Calculated properties

* Gd3Ga (Pm-3m): r²SCAN enthalpy of formation -0.30 eV per atom
* MgZn₃Te₄ (I4̄2m, No. 121): r2SCAN+rVV10 enthalpy of formation -0.64 eV per atom
* Sc₄SiS₂ (Cmcm, No. 63): r2SCAN+rVV10 enthalpy of formation -1.51 eV per atom
* CaY₂O₄ (Cmcm, No. 63): r²SCAN enthalpy of formation -3.61 eV per atom
* ReB2-type MnB₂ (P6₃/mmc, No. 194): r²SCAN enthalpy of formation -0.23 eV per atom [experiment: MnB2 (P6/mmm): formation enthalpy -94.14 kJ/mol (298 K)]
* Y₄Rh₉Si₅ (R3̄m, No. 166): r²SCAN enthalpy of formation -1.08 eV per atom
* L12 HfIr₃: r²SCAN enthalpy of formation -0.85 eV per atom
* alpha-SnO: r2SCAN+rVV10 enthalpy of formation -1.43 eV per atom [experiment: formation enthalpy -68.4 kcal/mol (single crystal, 298 K)]
* Tl3GeTe3 (P-1): r2SCAN+rVV10 enthalpy of formation -0.29 eV per atom
* LaLu₁₅Zr₁₆O₅₆ (C2, No. 5): r²SCAN enthalpy of formation -3.68 eV per atom
* Sr2Pt4Si2As (I-4m2): r²SCAN enthalpy of formation -0.97 eV per atom
* Ba₃V₂O₇ (I4/mmm, No. 139): r2SCAN+U enthalpy of formation -2.91 eV per atom